Simulation summary

Within WC, the (110) surface plane of Au₂IrMg₃ (space group P4/mmm) (thickness t = 11.0 Å) (remark: doubtful: it includes the strain energy of another functional's geometry) is found to have a surface formation energy of 1.31 J m-2.
The (010) surface plane of AuV (space group P2₁/m) (thickness t = 4.1 Å) was studied in PBEsol+D3(BJ)-ATM, where its surface formation energy equals 2.41 J m-2.
The (101̄0) surface plane of Al₂Cu₃Ti (space group P6₃/mmc) (thickness t = 7.1 Å) was studied in r2SCAN+rVV10, where its surface formation energy equals 2.19 J m-2.
The (112̄0) surface plane of NiIr₃ (space group P6̄m2) (thickness t = 6.7 Å) was studied in r2SCAN, where its surface formation energy equals 2.91 J m-2.
The (110) surface plane of CoLiNa₂H₆ (space group Fm3̄m) (thickness t = 9.9 Å) was studied in PBEsol, where its surface formation energy equals 0.62 J m-2.
The (110) surface plane of TiZr₂Mg₂ (space group I4/mmm) (thickness t = 6.4 Å) was studied in r2SCAN+D3(BJ)-ATM, where its surface formation energy equals 1.62 J m-2.
Within r2SCAN+rVV10, the (100) surface of VNi5 (space group Cmmm) (5.2 Å film) is found to have a surface formation energy of 3.10 J m-2.
The (11-20) surface of Y2SiSe (space group R-3m) (10.1 Å film) was studied in r2SCAN+rVV10, where its surface formation energy equals 1.53 J m-2.